Simulation summary

Mo thermal ALD process MoOCl₄/O₂/H₂ on Mo(111), doses: 10 Pa for 2 s then 100 Pa for 10 s then 100 Pa for 10 s, with 5 s purges by a mean-field microkinetic model on rev-vdW-DF2 (worse than guessing on published processes) (remark: this model missed its lab check; a real surface may go on oxidising; saturation is unsure, as dense layers rebuild the surface; no growth of Mo, with solid MoO2 favoured; that may be false, as this functional puts deposition too far uphill) => net GPC (Mo, 300 °C) 0.00 atoms/nm²
three-pulse thermal ALD process for MoSi₂ with MoF₅ first, Si₂Cl₆ second and H₂ third on Si-terminated tetragonal MoSi₂(112), doses: 10 Pa for 2 s then 100 Pa for 10 s then 100 Pa for 10 s, with 5 s purges by a mean-field microkinetic model on r2SCAN+rVV10//rev-vdW-DF2 (worse than guessing on published processes) (remark: this model missed its lab check; growth from the precursor alone may be false; saturation is unsure, as dense layers rebuild the surface; no growth of MoSi2; that may be false, as this functional puts deposition too far uphill; a gap in growth may be false, as a full layer can jam in the model) => net GPC (Mo, 400 °C) 0.00 atoms/nm², net GPC (Si, 400 °C) -0.0066 atoms/nm²